bare monoclinic-phase HfO2 (-111) substrate, surface Hf atom (bonded to 6 O, and to C of the adsorbate; 0.8 Å below the adsorbate-free surface's top heavy atom) beside intact adsorbed AlEt3, coverage = 0.76/nm2 by r2SCAN on r2SCAN+rVV10 geometries -> Bader charge on Hf in the ground state 2.63 e, net Bader charge of the core-ionized hafnium atom, core-hole charge included 2.73 e